First-principles data

Task: estimate the revPBE result for CdFeO$_{2}$ (space group P4/mmm, no. 123).
Answer: density of states within about 0.2 eV of the Fermi level 0.512 states/eV per atom, mean Fermi velocity 3.525 10⁵ m/s, spin polarisation near the Fermi level -64.48 % and largest spin moment on one atom 2.669 μB